Simulation summary

Task: estimate the r2SCAN meta-GGA result for ZnTe6O13 [R-3].
Answer: shortest Te–O distance 1.86 angstrom and shortest Zn–O distance 2.07 angstrom

Task: estimate the r2SCAN+rVV10 result for Bi3AsS3 [P21/m].
Answer: shortest Bi–S distance 2.57 angstrom and shortest Bi–As distance 2.86 angstrom

Q: What does r2SCAN meta-GGA give for LuGaO$_3$ [P6$_3$/mmc, No. 194]?
A: The shortest Ga–O distance is 1.90 angstrom and the shortest Lu–O distance is 2.23 angstrom.

Task: estimate the r2SCAN meta-GGA result for TlBa$_2$(OH)$_7$ [C2/c, No. 15].
Answer: shortest O–H distance 0.96 angstrom, shortest Tl–O distance 2.18 angstrom and shortest Ba–O distance 2.66 angstrom

Task: estimate the r2SCAN meta-GGA result for Mn$_2$As [P4/nmm, No. 129].
Answer: shortest Mn–As distance 2.54 angstrom

Task: estimate the r2SCAN meta-GGA result for InTaS$_2$ [P$\bar{6}$m2, No. 187].
Answer: shortest Ta–S distance 2.46 angstrom and shortest In–S distance 2.85 angstrom

Task: estimate the r2SCAN meta-GGA result for Bi2Pd2O7 [Fd-3m].
Answer: shortest Pd–O distance 2.02 angstrom and shortest Bi–O distance 2.25 angstrom

Task: estimate the r2SCAN meta-GGA result for BaAg$_2$SiS$_4$ [I222, No. 23].
Answer: shortest Si–S distance 2.13 angstrom, shortest Ag–S distance 2.50 angstrom and shortest Ba–S distance 3.29 angstrom

Q: What does r2SCAN meta-GGA give for Ba$_2$Hf$_7$O$_{16}$ [R$\bar{3}$, No. 148]?
A: The shortest Hf–O distance is 2.04 angstrom and the shortest Ba–O distance is 2.67 angstrom.

Task: estimate the r2SCAN+U result for NbMoO$_4$ [Cmmm, No. 65].
Answer: shortest Nb–O distance 1.96 angstrom and shortest Mo–O distance 2.11 angstrom

Task: estimate the r2SCAN meta-GGA result for Mo$_3$S$_3$Br [R$\bar{3}$, No. 148].
Answer: shortest Mo–S distance 2.40 angstrom and shortest Mo–Br distance 2.65 angstrom

Q: What does r2SCAN meta-GGA give for Sc$_2$Se$_3$ [C2/m, No. 12]?
A: The shortest Sc–Se distance is 2.69 angstrom.